Simulation summary

PBE+D3(BJ) gives In_Mo in WMoS4 [R3m] (1-in-4 replacement) a substitution energy E_sub of 5.5 eV.

LDA predicts that a (0001) surface slab of vanadium disilicide (around 8 angstroms thick, outermost vanadium swapped out for chromium) has an electronic DOS in a window of about ±0.2 eV centered on the Fermi energy of 0.730 states/eV per atom.

LDA gives C_N in calcium nitride chloride [P-3m1] (1-in-9 replacement) a theoretical largest energy gap near the Fermi level of 1.382 eV and a theoretical energy gap between occupied and unoccupied states of 0.204 eV.

SevenNet-0 (machine-learned potential) gives the (10-10) TiReSi surface [P-62m] (film thickness 7.9 Å) a surface formation energy of 2.0 J/m².

MS2 gives α-quartz GeO2 [P3221] (remark: doubtful) a directional harmonic mean hole mass ⟨1/mh*⟩⁻¹ of 4.817 mₑ.

r2SCAN+rVV10 gives TaNb2C3 [P-3m1] an electronic DOS in a window of about ±0.2 eV centered on the Fermi energy of 0.316 states/eV per atom.

vdW-DF-cx gives a two-dimensional (2D) nanosheet of 2H-tungsten ditelluride (1-layer slab) a theoretical Eg of 1.2 eV. Experimentally, WTe2 (1T') has a band gap of 0.06 eV (monolayer, film, epitaxial, approximate, spin-orbit gap, STS and ARPES).

PET-OMat-S (machine-learned potential) gives the (11-20) Hg4ZnSe5 surface [R3m] (film thickness 6.4 Å) a surface formation energy of 0.2 J/m².

r²SCAN predicts that a neutral Hf vacancy in HfCoNiSi2 [I-4m2] (25-atom cell, from the pure elements) (remark: doubtful: it includes the strain energy of another functional's geometry) has a ΔEf of 4.4 eV.

SevenNet-0 (machine-learned potential) predicts that MgSnGeSiN4 [P1] (remark: doubtful: the cell and its end members may not have kept one structure) has a mixing energy relative to Mg2GeSiN4 and Sn2GeSiN4 in the Pc structure of 101.5 meV atom⁻¹.

MACE-MPA-0 (machine-learned potential) predicts that AuCu3Sn4 [P-3m1] has a G_VRH of 21.99 GPa, a Young's modulus E in the Hill approximation of 59.81 GPa, a c11 of 94.32 GPa, a c12 of 67.57 GPa, a c13 of 48.90 GPa and a c33 of 122.5 GPa.

PBEsol predicts that V_Sc[0] (site 1 of 2) in Sc3AlN4 [R-3m] (calculated in a cell of 32 atoms) (remark: doubtful: the moment doesn't fit the electron count, so bands are partly filled on this k-mesh) has a net spin magnetisation per cell of 0.503 μB and a maximum site-projected spin moment of 0.048 μB.

r2SCAN+SOC gives Mo3WGe4Si4 [I4mm] (remark: doubtful: it includes the strain energy of another functional's geometry) a mixing energy relative to WGeSi and MoGeSi in the I4mm structure of -1.107 meV atom⁻¹.

PBE gives a (11-20) surface slab of SrAl2Si2 (~8 Å thick, indexed on the ordered crystal's axes) an ionisation energy of 3.7 eV.

optB88-vdW gives the (100) In2AlAs3 surface [I-4m2] (film thickness 10.5 Å) an ionisation energy of 5.0 eV.

MACE-MPA-0 (machine-learned potential) gives V_Bi[0] (site 1 of 2) in CaCdBi4O12 [Pm] (vs. pure elements, 36 atoms/cell) a ΔEf of 8.8 eV.